Calculated properties

hybrid DFT (HSE06) gives ScZrRuCu (F$\bar{4}$3m) (remark: doubtful) a mean Fermi velocity ⟨v$_F$⟩ of 5.554 10⁵ m/s.
DFT (r2SCAN) gives Y$_2$LuAlO$_6$ (R$\bar{3}$) (+2% biaxial strain parallel to (10$\bar{1}$0), zero out-of-plane strain) a static dielectric constant ε$_0$ of 18.1.